Calculated properties

At the r2SCAN+rVV10 level, $\mathrm{Ge_{Sb}}$ (site 2 of 5) in Ga$_2$Al$_4$AsSb$_5$ (C2) (1 in 15) shows a ΔE$_{sub}$ of 1.0 eV. According to MS1, a FePt$_2$(101) slab (I4/mmm) (13.2 Å film) has a net magnetization of 1.3 μB/atom.